Calculated properties

At the r²SCAN level, S at the Σ3 (111)[1-10] symmetric tilt grain boundary in bcc Mo (one solute atom per 0.69 nm²) (remark: this method missed its lab check) shows an energy change on moving the solute from a substitutional site in bulk Mo to the most stable segregation site of -2.29 eV.
According to r²SCAN, Si at the coincidence interface of Mo(110) with Ti(0001) (most stable interstitial site, one solute atom per 1.05 nm², matched at 15:14 surface cells, rotated by 0.4°, Ti strained by 1.4% and -0.6%) (remark: not checked against measurements; an idealized interface, with no sites tried inside the Ti; the partner has distorted) has an E_seg relative to a substitutional site in bulk Mo (negative if bound) of -1.37 eV.
According to GGA-PBEsol, Zr at the Mo(110)/α-quartz SiO2(0001) coincidence interface with O-terminated SiO2 (one solute atom per 1.19 nm², matched at 17:6 surface cells, rotated by 4.7°, SiO2 strained by -0.9% and -4.3%) (remark: not checked against measurements; an idealized interface, with no sites tried inside the SiO2; the partner has distorted) has an energy change on moving the solute from a substitutional site in bulk Mo to the most stable segregation site of -1.84 eV.
According to RPBE, Si at the coincidence interface of Mo(110) with Ru(0001) (one solute atom per 1.05 nm², matched at 15:16 surface cells, rotated by 24.7°, Ru strained by 3% and 0.9%) (remark: not checked against measurements; an idealized interface, with no sites tried inside the Ru) has an energy change on moving the solute from a substitutional site in bulk Mo to the most stable segregation site of -0.58 eV.
According to r²SCAN, the Mo(110)/BCC Ta(110) coincidence interface doped with F (most stable interstitial site, one solute atom per 0.63 nm², matched at 9:8 surface cells, rotated by 19.5°, Ta strained by 1.1% and 1.1%) (remark: not checked against measurements; an idealized interface, with no sites tried inside the Ta; an atom of the conductor has entered the other material; a lower, rearranged form isn't counted) has an E_seg relative to a substitutional site in bulk Mo (negative if bound) of -1.22 eV.
According to r²SCAN, Ta at the Mo(110)/TiN(111) coincidence interface with Ti-terminated TiN (substituting on the most open Mo site, one solute atom per 0.98 nm², matched at 14:13 surface cells, rotated by 0.8°, TiN strained by 0.2% and -2.7%) (remark: not checked against measurements; an idealized interface, with no sites tried inside the TiN) has an E_seg relative to a substitutional site in bulk Mo (negative if bound) of 0.19 eV.
According to r²SCAN, interfacial Mn in the Mo(110)/Ta-TaN(0001) coincidence interface (Ta-terminated TaN, WC structure type) (substituting on the most compressed Mo site, one solute atom per 1.05 nm², matched at 15:14 surface cells, rotated by 0.4°, TaN strained by 1.4% and -0.7%) (remark: not checked against measurements; an idealized interface, with no sites tried inside the TaN) has an E_seg relative to a substitutional site in bulk Mo (negative if bound) of 0.19 eV.
At the GGA-PBEsol level, Ta at the coincidence-site interface formed by Mo(110) and 3C-SiC(111) with Si termination (one solute atom per 0.84 nm², matched at 6:5 surface cells, rotated by 19.5°, SiC strained by 2.3% and 0.2%) (remark: not checked against measurements; an idealized interface, with no sites tried inside the SiC) shows an energy change on moving the solute from a substitutional site in bulk Mo to the most stable segregation site of -0.07 eV.
At the r²SCAN level, interfacial Zn in the Mo(110)/Al2O3(0001) coincidence interface (alpha polymorph of Al2O3, Al-terminated) (substituting on the most open Mo site, one solute atom per 0.77 nm², matched at 11:4 surface cells, rotated by 7.1°, Al2O3 strained by 2.4% and -3.9%) (remark: not checked against measurements; an idealized interface, with no sites tried inside the Al2O3; the cell's two interfaces act on each other across the thin layer) shows an E_seg relative to a substitutional site in bulk Mo (negative if bound) of -0.19 eV.